DFT results

Formula  Space group  System  Functional  Density of states within about 0.4 eV of the Fermi level [states/eV per atom]
Co1 In3  No. 136  (001) plane strained biaxially by -0.75%  AM05  0.441